DFT results

The Pb_Al defect (site 1 of 2) in tetragonal GaAl4N2P3 in No. 119 (sublattice concentration 1/20) was studied in DFT (PBEsol), where its theoretical E_LUMO − E_HOMO equals 0.000 eV.
Within HSE06 hybrid DFT, a thin (010)-oriented layer of WIrRh (roughly 9 angstroms thick, using the ordered phase's crystallographic axes, outermost iridium atoms replaced by cobalt) is found to have a density of states within about 0.2 eV of the Fermi energy of 0.464 states/eV per atom, a DOS spin polarization near EF of 0.98 % and a max. atomic spin moment ms of 2.030 μB.
monoclinic ScIn4N5(010) in No. 8 (3.5 Å thin film) was studied in optB88-vdW (remark: doubtful: it includes the strain energy of another functional's geometry), where its surface formation energy equals 1.44 J m-2.
Within SCAN, a neutral B vacancy (site 1 of 2) in YbAl3B4O12 in R32 (40-atom cell) (remark: 4f moments left out) is found to have a total magnetic moment per cell of 3 μB and a max. atomic spin moment ms of 0.791 μB.